First-principles data

bare W(110), reaction SiMe3(OMe) → SiMe3* + OMe* (SiMe3(OMe) = methoxytrimethylsilane), 1.13 nm² cell
functional: optB88-vdW//r2SCAN+rVV10
remark: r2SCAN+rVV10 missed its lab check on barriers
activation barrier (from the adsorbed state): 0.62 eV
transition-state energy (relative to the separated reactants): -0.26 eV

2H-MoTe2 [P63/mmc], point defect Sb_Mo, Δμ_i = 0 for all elements, relative to the elemental phases
functional: r2SCAN+rVV10 with HSE06 band edges
remark: not checked against measurements
formation energy with Fermi level in mid gap: 3.44 eV
most stable charge with Fermi level in mid gap: -1 e

bare Cu(111), reaction TaCl5 → TaCl4* + Cl* at a full inhibitor layer of butanethiol (bound by BuSH → C4H9S* + ½ H2; 6.1 per nm²), less one molecule per cell,, 1.48 nm² cell, gas at 10 Pa
functional: transition-state theory on rev-vdW-DF2//r2SCAN+rVV10
remark: not checked against measurements; with estimated vibrations
log10 of the rate constant of the reaction from the adsorbed state in s⁻¹ (400 °C): 3.5

single Sb-for-Ti substitution in the uppermost atomic plane of Ti(0001)
functional: rev-vdW-DF2
remark: this method missed its lab check on pure metals; magnetic, but relaxed without spin; reference state: magnetic, but relaxed without spin
segregation energy (from the like site 4.5 Å deep, negative if this site is favored): -1.51 eV

Pd substituting for Mo in free-standing monolayer 2H-MoS2
functional: r2SCAN+rVV10
most stable charge with Fermi level in mid gap: 0.00 e

ligand exchange [Co(H2O)6]²⁺ + CO3²⁻ ⇄ [Co(CO3)(H2O)4]⁰ + 2 H2O in aqueous medium, ligand, in any protonation state: carbonate
functional: ωB97M-V/SMD//B3LYP-D4 with 12 explicit outer waters
remark: this method missed its lab check; the method's mean absolute error on like measurements is 1.8 log units
log10 of the binding constant at 25 °C: 8.3
standard Gibbs energy of reaction at 25 °C: -47.5 kJ/mol

amorphous In-Ga-Zn oxide (In:Ga:Zn = 5:1:3), In atom (bonded to 5 O; 2.69 Å from the defect) at an O vacancy (charge +2; the missing O was bonded to 3 In and 1 Zn; nearest metals In at 2.3 Å, In at 2.7 Å, Zn at 2.7 Å, In at 2.8 Å and In at 3.4 Å)
functional: r2SCAN
remark: not checked against measurements; a learned potential made the glass; includes a lasting rearrangement of the glass; without the cell's charged background, about 0.2 eV higher per unit of positive charge; with the core hole its sign may differ
initial-state In 1s binding-energy shift (relative to its element's mean in the defect-free film): 0.30 eV
initial-state In 1s binding-energy shift (relative to the same atom without the defect): 0.19 eV

non-crystalline In–Ga–Zn oxide with [In]:[Ga]:[Zn] = 2:1:2, O atom (bonded to 3 In and 1 Ga; 2.83 Å from the defect) at an O vacancy holding one H (charge -1; as H on metal; the missing O was bonded to 2 In, 1 Ga and 1 Zn; nearest metals Zn at 1.9 Å, In at 2.0 Å, In at 2.5 Å, Ga at 2.6 Å and Zn at 3.2 Å)
functional: r2SCAN
remark: not checked against measurements; a learned potential made the glass; metals trap two of the electrons, and in HSE06 such forms are almost never as stable as charge +1; without the cell's charged background, about 0.2 eV higher per unit of positive charge; with the core hole its sign may differ
initial-state O 1s binding-energy shift (relative to its element's mean in the defect-free film): 0.39 eV
initial-state O 1s binding-energy shift (relative to the same atom without the defect): 0.26 eV

CF3(ads) on TiN(111) with NH termination, one NH on every next nitrogen lattice site, coverage 1.08 × 10¹⁴ cm⁻², molecular state
functional: r2SCAN+rVV10
remark: an idealized termination; a bond of the surface opens
shortest bond from adsorbate C to surface N: 1.35 Å
shortest hydrogen bond (N-H···F, from the surface's H to the acceptor): 2.03 Å
largest change in C-F bond length on adsorption: 0.074 Å

reaction Si(CH3)2(OC(CF3)(CHC(CF3)(O)))* → hfac* + Si(CH3)2* on Ir(111), hfac: hexafluoroacetylacetonate
functional: harmonic transition-state theory on RPBE//rev-vdW-DF2
log10 of the forward rate constant in s⁻¹ (200 °C): 9.6
log10 of the forward rate constant in s⁻¹ (300 °C): 10.3
log10 of the forward rate constant in s⁻¹ (400 °C): 10.9
log10 of the backward rate constant in s⁻¹ (300 °C, per site at unit coverages): 11.0

hydroxylated monoclinic HfO2(-111), with 2.3 terminal OH and 2.3 bridging OH per nm², surface Hf atom (bonded to 6 O, and to F of the adsorbate; 1.7 Å below the adsorbate-free surface's top heavy atom; Hf-O 1.96 to 2.56 Å, Hf-adsorbate F 2.33 Å) beside reacted NF3 (split into FN (on O) and 2 × F (on Hf)), coverage 0.76 per nm²
functional: r2SCAN on r2SCAN+rVV10 geometries
remark: other products may be lower
Bader charge of Hf (ground state): 2.65 e
Bader charge of Hf (with the core hole, counting its charge): 2.80 e

elementary step CH4* → CH3* + H* on CH3-precovered Rh(111) (7.9 CH3/nm²), surface cell area 1.01 nm²
functional: r2SCAN+rVV10//rev-vdW-DF2
remark: not checked against measurements; the layer rearranges into a higher form than its reference, and a lower one may exist; the search may have missed a lower arrangement of the layer; the slab's lower magnetic state isn't used
reaction energy (each species adsorbed separately): 1.16 eV

oxygen vacancy in amorphous In–Ga–Zn–O (In:Ga:Zn = 1:1:2), sample #5 (162 atoms), Fermi level at the CBM, relative to ½O2
functional: DD-PBE0
remark: a learned potential made the glass; not checked against measurements
formation energy at the most stable site (charge +2): 3.72 eV
formation energy at the most stable site (charge 0): 2.58 eV

cyclo[C(CH2CH3)CH2CH2CHCHCH] adsorbed on Mo(321)
functional: r2SCAN+rVV10//rev-vdW-DF2
remark: the same calculation in rev-vdW-DF2 missed its lab check
adsorption energy (negative if bound): -3.40 eV
formation energy (against CH4(g) and H2(g)): 5.24 eV

OH-terminated SiO2(101) (α-cristobalite, single silanols, 4.9 OH nm⁻²), etch step (*O)3Si(OCH3) + H2O(g) → (*O)3Si(OH) + CH3OH(g) (H2O replacing OCH3), 1.63 nm² surface cell
functional: HSE06-D3(BJ)//r2SCAN+rVV10 with a CCSD(T) cluster correction
remark: r2SCAN+rVV10 missed its lab check on barriers
activation barrier (from the adsorbed state): 1.76 eV
transition-state energy (relative to the separated reactants): 1.08 eV
reverse barrier (from the adsorbed products): 1.58 eV

a C dangling bond (backed by three C, a C on a Si site of the top layer) near the interface of SiO2 on the polar faces of 4H-SiC (model 4), 0.9 Å into the 4H-SiC from interface 1, the Si face, (0001), of 4H-SiC against SiO2, total charge +1, reaction: C-H + H in a bond of the channel → bare C + H2
functional: r2SCAN
remark: one path at one site in one model; the bonds that change differ from those named; the same calculation in HSE06 missed its lab check
reverse barrier: 1.00 eV

interstitial H near the a-HfO2/a-In3GaZn2O8 interface, z = 3.6 Å into a-In3GaZn2O8 (z = 0 at interface 2), nearest bonded atoms 1 O at q = +1 and 1 In at q = -1, ε_F = ε_VBM of a-In3GaZn2O8, μ set by molecular H2
functional: r2SCAN
remark: one site in one model; not checked against measurements
formation energy (charge +1): -1.85 eV
formation energy (charge -1): 3.01 eV

wurtzite AlN with Sc on 25% of the cation sites, (0001) film at +3% biaxial strain, one quasi-random Al36Sc12N48 cell, uniform polarization reversal through the layered hexagonal structure
functional: r2SCAN+rVV10
volume per cation site (at the transition state): 20.65 Å³
c/a ratio (at the transition state): 1.307
calculated band gap (at the transition state): 2.08 eV

NbSi2 [P6222], migration of a lattice Si atom into a neighboring V_Si site, jump vector (0.32, -0.37, 0) in fractional coordinates, jump length 2.84 Å
functional: PBEsol
remark: not checked against measurements
energy barrier: 0.54 eV

(011) facet of polar orthorhombic Hf0.5Zr0.5O2 (space group Pca21), polar axis c, bare, lowest termination found, mean of both sides, with O²⁻ added on the polarization's positive face and O²⁻ taken off on its negative one
functional: r2SCAN+rVV10
remark: not checked against measurements
surface energy: 1.89 J/m²

dissociative electron capture by gaseous CrBr2 to give CrBr + Br⁻
functional: ωB97M-V//ωB97X-D3(BJ)
remark: not checked against measurements
thermochemical threshold energy at 0 K: -0.14 eV

electron-induced ion-pair dissociation of gaseous FeBr(CO) into CO⁺ and FeBr⁻
functional: ωB97M-V//ωB97X-D3(BJ)
remark: not checked against measurements
thermochemical threshold energy at 0 K: 13.99 eV

low-density non-crystalline InGaZnO4 (mass density 5.24 g/cm³), O atom (bonded to 1 In, 1 Ga and 1 Zn; 3.48 Å from the defect) at an O vacancy holding one H (charge -1; as H on metal; the missing O was bonded to 1 In and 2 Zn; nearest metals In at 1.7 Å, Zn at 1.8 Å, Zn at 1.9 Å, Zn at 2.5 Å and Zn at 3.2 Å)
functional: r2SCAN
remark: such values missed their lab check; a learned potential made the glass; metals trap two of the electrons, and in HSE06 such forms are almost never as stable as charge +1
quadrupole coupling C_Q of ¹⁷O: 5.55 MHz
field-gradient asymmetry η: 0.40

surface reaction RuO(CH2CHCH2)_ads → Ru(CH2CHCH2)_ads + O_ads on single-crystal Ru(0001)
functional: RPBE//rev-vdW-DF2
activation barrier from the adsorbed reactant: 0.03 eV

perovskite SrTiO3 with 4 Ba for Sr in 8 formula units, one quasi-random cell, (001) film at -1% biaxial strain, space group P42mc, pseudocubic axes a ≤ b, single domain at 0 K and fixed strain
functional: r2SCAN+rVV10 with PBEsol's Born charges and ε∞
remark: this method missed its lab check; for one orientation of the dopants; the cell is polar, so this may be a frozen ferroelectric's response; omits the quantum motion that keeps real SrTiO3 non-polar
mean static permittivity: 322
static permittivity normal to the film: 38.5
static permittivity along a: 464
static permittivity along b: 464
static permittivity along c: 38.5

the gas-phase dissociative electron attachment e⁻ + Co(EtCp)H → CoH + EtCp⁻
functional: ωB97M-V//ωB97X-D3(BJ)
remark: not checked against measurements
thermochemical threshold energy at 0 K: 1.47 eV

B1 ZrN
functional: PBEsol + Boltzmann transport with electron-phonon scattering
remark: the same calculation in r2SCAN missed its lab check
phonon-limited resistivity at 295 K: 10.9 μΩ cm
electron mean free path at 295 K, as ρλ over the phonon-limited resistivity: 6.06 nm

monoclinic Ga2O3, O_i–Al_Ga center, charge +1, spin 1/2, on the Ga site with 6 O at a mean 2.00 Å, about C1 symmetry, nucleus: O with 1 O at 1.31 Å and 2 Ga at 2.06 Å, part of the defect, 1.31 Å from the atom with the most spin
functional: r2SCAN on HSE06 geometries
quadrupole coupling eQVzz/h of ¹⁷O: -13.3 MHz
net spin on the atom (in its Voronoi cell): 0.394 electrons

substrate-free ZrO2 film 6 cation layers thick, cut parallel to the (010) plane of the antipolar Pbca crystal, 10.1 × 5.3 × 5.1 Å cell setting, bare surfaces, lateral lattice parameters relaxed, areas from the unrelaxed slab
functional: r2SCAN+rVV10
remark: not checked against measurements
lower principal in-plane strain from the bulk's lattice (positive if tensile): 0.42 %
higher principal in-plane strain from the bulk's lattice (positive if tensile): 1.53 %
energy gained by relaxing the in-plane lattice: 10.2 meV per cation

bare Ge(100), with buckled dimers (p(2×2)), etch step (*Ge)2(*GeBr)GeBr → (*Ge)2GeBr2 + *Ge (Br moving from its neighbour; once the site has reacted with 1 Br2), 1.28 nm² cell
functional: r2SCAN+rVV10
remark: this method missed its lab check on barriers; other bonds change too; the saddle covers only part of the step; the saddle may be that of another motion
activation barrier: 0.88 eV

Al(CH3)2Cl···CH3 pre-reaction complex for gas-phase abstraction leading to Al(CH2)(CH3)Cl + CH4, spin multiplicity 2
functional: ωB97X-D3(BJ)
C-H distance (bond that the reaction breaks): 1.10 Å
C-H Mayer bond order (bond that the reaction breaks): 0.93
C-H distance (bond that the reaction forms): 3.37 Å
C-H Mayer bond order (bond that the reaction forms): 0.00

amorphous In2O3, In atom (neighbours O at 2.01, 2.07, 2.09, 2.13 and 2.61 Å; nearest metal In at 3.33 Å; 2.3 Å from the defect) at an O vacancy (charge +1; the missing O was bonded to 4 In; nearest metals In at 1.9 Å, In at 2.2 Å, In at 2.3 Å, In at 2.6 Å and In at 3.6 Å)
functional: HSE06 on r2SCAN geometries
remark: a learned potential made the glass; it may ionize in a larger cell; this form is never the stable one in HSE06
net s spin on the atom (in its PAW sphere): 0.006 electrons
net p spin on the atom (in its PAW sphere): 0.003 electrons
net d spin on the atom (in its PAW sphere): 0.003 electrons